Formula & Space group & System & Theory & Remark & Result \\
\hline
PbSnO3 with the perovskite structure & - & stress-free, space group R3c & r²SCAN+rVV10 & not checked against measurements & mean Pb–X distance (X = bonded atom) 2.666 Å; min. Pb bond length 2.598 Å; effective CN of Pb atoms 7.7; largest Pb displacement magnitude u_max from ideal positions 0.32 Å; mean Sn–X distance (X = bonded atom) 2.062 Å; min. Sn bond length 2.041 Å \\
bond cleavage in CH2C(CH)CH2* yielding CH2C(C)CH2* + H* on ε-TaN(10-11) terminated by N atoms & - & - & rev-vdW-DF2 & - & stretched C-H bond length in the TS geometry (bond breaking) 1.63 Å; magnitude of the imaginary frequency at the transition state in the rigid-slab approximation 816 1/cm; net Bader charge of the adsorbate at the transition state -1.62 e; E_ZPE(TS) − E_ZPE(IS) -0.13 eV \\
SiO2(101) surface in the α-cristobalite phase with a silanol number of 4.9 OH/nm² (single silanols) & - & etch step (*CH2)SiF2(CH3) + HF(g) + NH3(g) → *CH3 + NH3(g) + SiF3(CH3)(g) (HF breaking the last Si-C back bond, with NH3 as the proton's relay), 1.63 nm² cell & r²SCAN+rVV10 & a lower adsorbed state, with the proton already passed, may exist & ZPVE correction to ΔE_coads of the two molecules in the pre-reaction state 0.16 eV \\
ferroelectric lithium metatantalate & R3c, #161 & P_O & G0W0 from r²SCAN + r²SCAN relaxation energies & the host's gap is unsure; not converged with the cell's size; not checked against measurements & (+3/+5) CTL above the VBM 3.24 eV \\
Ti2N & P42/mnm & Sn on Ti's site, rich limits set by the pure elements or spontaneous vacancies, ignoring other compounds & optB86b-vdW on r²SCAN geometries & not checked against measurements & defect formation energy of dissolved Sn, Ti-rich chemical potentials, bulk Sn reference 3.93 eV; defect formation energy of dissolved Sn, N-rich chemical potentials, bulk Sn reference 1.76 eV \\
gaseous TaCl2(OH)⁻ & - & doublet, anion of: dichloro(hydroxo)tantalum & ωB97X-D3(BJ) & - & zero point energy (ZPE) 0.366 eV; smallest harmonic wavenumber 70 1/cm; maximum harmonic vibrational wavenumber 3479 1/cm \\
SiH3(NMe2) adsorbed on hydroxylated wurtzite ZnO(10-10), with 3.0 terminal OH, 3.0 bridging OH and 3.0 H2O per nm² & - & coverage 0.75 per nm², reacted: SiC2H10N (with H from the surface, on O) & RPBE-D3//r²SCAN+rVV10 & not checked against measurements; other products may be lower & reactive adsorption energy relative to the gas-phase molecule (negative = exothermic) -0.72 eV \\
Cl-terminated m-HfO2(-111) (9.2 Cl nm⁻²) & - & top Hf atom (originally bonded to 4 O and 3 Cl) carrying 2 NMe2 (the surface has 2 Cl fewer), 1.31 nm² cell & r²SCAN+rVV10 & includes the strain of a crowded layer & Bader charge on Hf 2.45 e; combined Bader charge of the ligands -0.99 e; Δz of the Hf atom (positive outward) 2.65 Å; smallest bond length linking the hafnium atom to the surface 2.13 Å; residual coordination number of the Hf atom to the surface 3 \\
AlN (wurtzite), Sc content 50% of all cation sites, Sc in alternate (0001) layers only & - & stress-free, Al24Sc24N48 cell, single domain & hybrid DFT (HSE06) & functionals disagree widely & 33 component of the piezoelectric strain tensor d 20.3 pm/V; d33,f (clamped film, along c) 9.71 pm/V \\
zinc-blende carborundum & - & V_Si-V_C associate, 3C polytype, charge 0, spin 1, about C3v symmetry, nucleus: Si with 4 C at 1.88 to 1.89 Å, 4.67 Å from the atom with the most spin, mean of 6 alike & PBEsol on HSE06 geometries & the isotropic part lacks core polarization & Fermi-contact hyperfine coupling a for silicon-29 -2.10 MHz; anisotropic ²⁹Si hyperfine constant b (A∥ = a + 2b) -0.49 MHz \\
amorphous InGaZnO4 (cooled at 270 K/ps) & - & O atom (bonded to 1 In, 1 Ga and 1 Zn; 3.34 Å from the defect) at an O vacancy (charge +2; the missing O was bonded to 1 In, 1 Ga and 2 Zn; nearest metals In at 2.2 Å, Ga at 2.4 Å, Zn at 2.4 Å, Zn at 2.5 Å and In at 3.6 Å) & DFT (r2SCAN) & such values missed their lab check; a learned potential made the glass & C_Q(¹⁷O) 5.39 MHz; quadrupolar asymmetry 0.37 \\
an isolated pair of neutral Be and Na atoms & - & lowest electronic state found, the interaction energy over the bare nuclei's repulsion & scalar-relativistic r²SCAN & not checked against measurements & φ(r = 0.05 Å) 0.722; φ(r = 0.07 Å) 0.649; φ(r = 0.1 Å) 0.558; φ(r = 0.125 Å) 0.492; φ(r = 0.15 Å) 0.435; φ(r = 0.2 Å) 0.344 \\
Si(SiH3)F2-SiH3 + HF + AcOH (aqueous Si–Si cleavage, Si cluster model) & - & 3 further explicit waters, etchant at 1 mol/L, its parts already together, associative path & ωB97M-V/C-PCM//B3LYP-D4 & this method missed its lab check; the change with temperature is unreliable; rough, as its top isn't a saddle; B3LYP-D4 and ωB97M-V disagree, so the saddle may be misplaced & log10 of the Eyring rate constant per bond (s⁻¹) at 80 °C and 1 M preassociated etchant -2.4 \\
pristine Ru(0001) surface & - & reaction Cl* + SiMe3* → SiMe3Cl (ligand's removal by a reducing agent's fragment; following SiMe3Cl → SiMe3* + Cl*; the grafted Si is bonded to three Ru of the surface), 1.01 nm² cell & r²SCAN+rVV10 & - & TS distance between the Si and Cl atoms that become bonded 2.38 Å; TS bond length r(Si–Ru), shortest of 3 bonds broken in the reaction 3.31 Å; TS bond length r(Si–Ru), longest of 3 bonds broken in the reaction 4.02 Å; TS bond length r(Cl–Ru), shortest of 3 bonds broken in the reaction 2.51 Å; TS bond length r(Cl–Ru), longest of 3 bonds broken in the reaction 3.73 Å; R(C-Ru) in the transition-state geometry, shorter of the two bonds broken 3.83 Å \\
amorphous SiOCN network in which 11% of the atoms are hydrogen (simulation cell Si40O40N18C10H14) & - & one Xe atom & transition-state theory on PBE0-D3(BJ) on r²SCAN+rVV10 geometries & not checked against measurements; the glass is a bond-switching model; may hold only below about 10^4 Pa; uncertain by an order of magnitude or more; a real film may be far more permeable & lg P at 25 °C (permeability P in mol/(m·s·Pa), dilute permeant, median over 5 cells) -50.9 \\
gas-phase reaction Sn(NMe2)2 → SnH(NMe2) + MeN=CH2 & - & - & PBE0-D3(BJ) & not checked against measurements & one-step activation enthalpy at 298 K 138.2 kJ/mol; ΔS‡ (298 K, 1 bar), one step 7 J/(mol K) \\
aqueous cleavage of the Si-O bond of Si(CH2SiH3)(OH)2-OSiH3 (a cluster model of a low-k film or a silane's monolayer) by OH⁻ & - & 3 further explicit waters, etchant at 1 mol/L, associative path & PBE0-D3(BJ)/SMD//B3LYP-D4 & this method missed its lab check & activation free energy at 25 °C (largest rise from the reactants or any earlier minimum) 70.2 kJ/mol; log10 of the per-bond transition state theory rate in s⁻¹ at 25 °C in 1 M etchant 0.5 \\
reaction cyclo[CH(SiI)CHCHCHCH]* → cyclo[CH(Si)CHCHCHCH]* + I* on Si-terminated hexagonal MoSi2(10-11) & - & - & r²SCAN+rVV10//rev-vdW-DF2 & not checked against measurements; the surface itself rearranges & reaction energy at infinite separation of the adsorbed species -0.65 eV \\
isolated system of one neutral magnesium atom and one neutral phosphorus atom & - & lowest electronic state found, the interaction energy over the bare nuclei's repulsion & scalar-relativistic r²SCAN & not checked against measurements & φ(r = 0.4 Å) 0.135; φ(r = 0.45 Å) 0.117; φ(r = 0.5 Å) 0.101; φ(r = 0.6 Å) 0.0683; φ(r = 0.7 Å) 0.0468; φ(r = 0.8 Å) 0.0331 \\
H interstitial near the nitrided SiO2/4H-SiC interface on the polar faces & - & 3.5 Å into the amorphous SiO2 from interface 1, the Si face, (0001), of 4H-SiC against nitrided SiO2, bonded to 1 C at charge +1, bonded to 1 Si at charge -1 & HISS & one site in one model; its depth differs with its charge; the same calculation in HSE06 missed its lab check & (+1/-1) charge transition level above the VBM of 4H-SiC 3.33 eV \\
Al7BN8 & Cm & Ge on B's site, an ordered alloy & hybrid DFT (HSE06) & - & r_min(Ge–N), charge state q = +1 1.87 Å; off-centre displacement of the Ge atom at charge +1 0.05 Å; r_min(Ge–N), charge state q = -1 1.97 Å; off-centre displacement of the Ge atom at charge -1 0.12 Å \\
bare Co(0001) & - & bis(ethylcyclopentadienyl)ruthenium adsorbed on a full inhibitor layer of 3-hexyne (bound by hexyne → C6H9* + ½ H2; 3.4 per nm²), less one molecule per cell,, 1.47 nm² cell, gas at 10 Pa & transition-state theory on r²SCAN+rVV10 & not checked against measurements; with estimated vibrations & log10 θeq of the intact molecule at 250 °C, neglecting reactions -7.3 \\
reactant complex (RC) for the ligand-exchange reaction InCl3 + Zn(C2H5)2 → In(C2H5)Cl2 + Zn(C2H5)Cl in the gas phase & - & singlet & r²SCAN-D4//ωB97X-D3(BJ) & not checked against measurements & 298 K enthalpy referenced to the isolated reactants -39.7 kJ/mol \\
one Mo atom filling a single Rh vacancy 0.2 Å beneath the Al/Rh-terminated (110) facet of RhAl & - & - & r²SCAN+rVV10 on rescaled rev-vdW-DF2 geometries & the same calculation in rev-vdW-DF2 missed its lab check on pure metals & substitutional formation energy E_form (Mo supplied by solid molybdenum, Rh removed to solid rhodium) 2.92 eV; seg. energy (ref. like site at depth 4.3 Å, negative favors this site) 0.06 eV \\